Simulation summary

Compound  System  Theory  Minimum F-Pt distance between adsorbate F and surface Pt [Å]
atomic fluorine on the bare Pt(111) surface  areal density of adsorbates: 0.94 nm⁻²  rev-vdW-DF2  1.97